Calculated properties

orthorhombic RbNbTeO<sub>6</sub> (#74)
functional: r2SCAN
quadrupole coupling size (Nb): 63.6 MHz
highest NQR line (Nb): 10.4 MHz
field gradient Vzz (Te): 11.0 ×10²¹ V/m²
field gradient's asymmetry (Te): 0.38

Ir6InB5 (C2/m)
functional: r2SCAN
electrons per atom (filled shells, Ir 5d): 7.9
band centre from the Fermi level (filled shells, Ir 5d): -3.73 eV
electrons per atom (filled shells, In 5s): 1.1
band centre from the Fermi level (filled shells, In 5s): -5.88 eV
electrons per atom (filled shells, In 5p): 1.6
band centre from the Fermi level (filled shells, In 5p): -5.14 eV

C10H19Cl2N5O2 (P21)
functional: r²SCAN+rVV10
volume: 9.5 Å³/atom

trigonal Y<sub>2</sub>Cu<sub>6</sub>Al (#164)
functional: r2SCAN
states at the Fermi level: 0.42 per eV per atom

monoclinic Rb<sub>3</sub>Sc<sub>2</sub>CrTe<sub>6</sub> (#12)
functional: r²SCAN+rVV10
energy of formation: -1.23 eV/atom

tetragonal Rh<sub>2</sub>GaB<sub>2</sub> (#139)
functional: r2SCAN
interband ε2 (3 eV): 14
interband ε2 (5 eV): 11

CsAcMnSe3 (Cmcm)
functional: r²SCAN+rVV10
hole mass (along a): 1.7 m_e
hole mass (along c): 3.5 m_e
hole mass (along b): 6.0 m_e

tetragonal SrMgIn<sub>3</sub> (#119)
functional: r2SCAN
unscreened plasma energy of free electrons: 4.26 eV
least unscreened plasma energy over polarisations: 3.10 eV
lowest plasmon: 11.06 eV
sunlight absorbed by an opaque piece: 42 %
daylight through a 10 nm film: 18 %
width of hyperbolic range: 0.30 eV

(NH4)2Nd2(CO3)(C2O4)3·2H2O (P-1)
functional: HSE06
remark: 4f levels left out
calculated least direct gap: 4.92 eV

orthorhombic CaNiO(AsO<sub>4</sub>) (#19)
functional: HSE06
sizes of the largest moments within atomic spheres (Ni): 0.99 μB
sizes of the largest moments within atomic spheres (O): 0.14 μB

tetragonal ErNiBC (#129)
functional: r2SCAN
field gradient Vzz (Ni): 3.78 ×10²¹ V/m²
field gradient's asymmetry (Ni): 0.00
quadrupole coupling size (Ni): 14.8 MHz
highest NQR line (Ni): 7.41 MHz
field gradient Vzz (B): -1.62 ×10²¹ V/m²
field gradient's asymmetry (B): 0.00

monoclinic BiCo<sub>2</sub>BP<sub>2</sub>O<sub>10</sub> (#11)
functional: r²SCAN+U
electrons per atom (filled shells, Bi 6s): 1.8
band centre from the valence band top (filled shells, Bi 6s): -8.55 eV
electrons per atom (filled shells, Bi 6p): 1.3
band centre from the valence band top (filled shells, Bi 6p): -4.31 eV
electrons per atom (filled shells, Co 3d): 7.2
band centre from the valence band top (filled shells, Co 3d): -2.34 eV

monoclinic TiIrTe<sub>4</sub> (#10)
functional: r²SCAN+rVV10
interband ε2 (3 eV): 12
interband ε2 (5 eV): 7.0

monoclinic YBS<sub>3</sub> (#14)
functional: r2SCAN
hole mass (at 4° from c): 0.85 m_e
hole mass (along b): 1.3 m_e
hole mass (at 4° from the normal to the bc plane): 12 m_e

orthorhombic ZrGaSn (#63)
functional: r2SCAN
remark: metallic, and in good metals electrons carry most of the heat
bulk over shear modulus: 1.54
longitudinal sound speed: 4.92 km/s
transverse sound speed: 2.90 km/s
mean sound speed: 3.22 km/s
Debye temperature: 349 K
minimum lattice thermal conductivity: 0.79 W/(m K)

triclinic RhPS<sub>4</sub> (#2)
functional: HSE06
calculated band gap: 2.11 eV

hexagonal Ta<sub>4</sub>GeC<sub>2</sub>P (#187)
functional: r2SCAN
energy of formation: -0.69 eV/atom

orthorhombic La<sub>2</sub>Ag<sub>3</sub>Zn<sub>2</sub> (#63)
functional: r2SCAN
reflectance (450 nm): 56 %
reflectance (550 nm): 61 %
reflectance (633 nm): 62 %
reflectance (650 nm): 62 %

trigonal InAl<sub>2</sub>F<sub>9</sub> (#150)
functional: r2SCAN
distance to the next valence band: 0.00 eV

cubic Cs<sub>2</sub>NaErF<sub>6</sub> (#225)
functional: r2SCAN
remark: 4f levels left out
energy above hull: 0.0 meV/atom
density: 5.22 g/cm³

monoclinic Sc<sub>2</sub>Ni<sub>2</sub>Zn<sub>3</sub> (#12)
functional: r2SCAN
mean Bader basin volume (Sc): 11.5 Å³
mean Bader basin volume (Ni): 17.5 Å³
mean Bader basin volume (Zn): 16.5 Å³

tetragonal K<sub>2</sub>Sc<sub>2</sub>Sb<sub>2</sub>O (#139)
functional: r²SCAN+rVV10
mean Bader charge (K): 0.74 e
mean Bader charge (Sc): 1.70 e
mean Bader charge (Sb): -1.71 e
mean Bader charge (O): -1.46 e

monoclinic Sr<sub>4</sub>Nb<sub>5</sub>O<sub>15</sub> (#12)
functional: r2SCAN
plasma frequency: 3.67 eV
rms Fermi velocity: 5.84 ×10⁵ m/s
resistivity times mean free path: 21.7 ×10⁻¹⁶ Ω m²
lowest plasma frequency: 3.59 eV
highest plasma frequency: 3.73 eV
resistivity times mean free path along best axis: 20.8 ×10⁻¹⁶ Ω m²

monoclinic LiIn<sub>2</sub>PaTe<sub>4</sub> (#10)
functional: HSE06
calculated band gap: 0.45 eV

monoclinic NaTl<sub>2</sub>NpCl<sub>6</sub> (#12)
functional: r²SCAN+rVV10
mean electron mass: 9.70 m_e

orthorhombic Sr<sub>3</sub>Al<sub>2</sub>P<sub>4</sub> (#58)
functional: r²SCAN+rVV10
mean Bader basin volume (Sr): 19.6 Å³
mean Bader basin volume (Al): 7.0 Å³
mean Bader basin volume (P): 38.0 Å³

ScHfRuRh (F-43m)
functional: r2SCAN
interband ε2 (0.5 eV): 56
interband ε2 (0.75 eV): 59
interband ε2 (1 eV): 47
interband ε2 (1.25 eV): 38
interband ε2 (1.5 eV): 26
interband ε2 (2 eV): 13

rhombohedral Sr<sub>4</sub>RuO<sub>6</sub> (#167)
functional: HSE06
calculated least direct gap: 1.94 eV

hexagonal Mg<sub>2</sub>RuGa (#194)
functional: r2SCAN
energy of formation: -0.21 eV/atom

Y2PTe (R3m)
functional: r²SCAN+rVV10
plasma frequency: 3.05 eV
rms Fermi velocity: 4.30 ×10⁵ m/s
resistivity times mean free path: 23.8 ×10⁻¹⁶ Ω m²
lowest plasma frequency: 1.27 eV
highest plasma frequency: 3.62 eV
resistivity times mean free path along best axis: 17.3 ×10⁻¹⁶ Ω m²

K2SrNpO4 (P2/m)
functional: r²SCAN+U
mean Bader basin volume (K): 19.7 Å³
mean Bader basin volume (Sr): 16.9 Å³
mean Bader basin volume (Np): 17.3 Å³
mean Bader basin volume (O): 16.8 Å³

orthorhombic NdIrGe (#62)
functional: r2SCAN
shear modulus: 42.6 GPa
Young's modulus: 115 GPa
Poisson ratio: 0.35
density: 11.3 g/cm³
hydrostatic bulk modulus: 129 GPa
universal anisotropy index: 0.34